DFT results

Compound, Case, Functional, Remark, Result
HfAl2O5 (amorphous), "reaction Al-O + H2 → Al-H + H-O of one molecule with one Al-O bond, reactant state with adjacent molecule, typical Al–O bond 1.79 Å, attacked Al with 4 O, leaving O bonded to 1 Al and 2 Hf, angles to the bond 120° and 128°", r2SCAN+rVV10, a learned potential made the glass, atoms-in-molecules (AIM) charge on the Al undergoing attack 2.49 e; Bader charge q(O) of the leaving atom -1.43 e; partial charge (Bader) on the attacking H of the molecule 0.01 e; atoms-in-molecules (AIM) net charge of the transferred hydrogen -0.02 e
Al2SiO5 (amorphous), "reaction Al-O + NH3 → Al-NH2 + H-O of one molecule with one Al-O bond, initial state, molecule next to a typical 1.8 Å bond, attacked Al [4 O], leaving O [1 Si, 2 Al, 92° and 138° to the bond]", r2SCAN+rVV10, a learned potential made the glass; other bonds change too, atoms-in-molecules (AIM) charge on the Al undergoing attack 2.51 e; Bader charge q(O) of the leaving atom -1.66 e; atoms-in-molecules (AIM) net charge of the molecule's nitrogen -1.42 e; atoms-in-molecules (AIM) net charge of the transferred hydrogen 0.46 e
Al3O3N (amorphous), "reaction Al-O + HCl → Al-Cl + H-O of one molecule with one Al-O bond, bare glass before the molecule comes, one 1.7 Å Al–O bond chosen for a low-energy product, attacked Al bonded to 4 O, leaving O bonded to 2 Al at 166° to the reacting bond", r2SCAN+rVV10, a learned potential made the glass, atoms-in-molecules (AIM) charge on the Al undergoing attack 2.49 e; Bader charge q(O) of the leaving atom -1.64 e
LaAlO3 (amorphous), "reaction Al-O + CH3OH → Al-OCH3 + H-O of one molecule with one Al-O bond, at one 1.72 Å bond picked for a low transition state, with the attacked Al bonded to 4 O, and the leaving O to 1 Al and 2 La at angles of 103° and 143° to the bond, at the transition state", r2SCAN+rVV10, a learned potential made the glass; other bonds change too; the attacked bond doesn't fully break; a higher saddle may lie on the way, atoms-in-molecules (AIM) charge on the Al undergoing attack 2.48 e; Bader charge q(O) of the leaving atom -1.45 e; atoms-in-molecules (AIM) net charge of the molecule's oxygen -1.28 e; atoms-in-molecules (AIM) net charge of the transferred hydrogen 0.66 e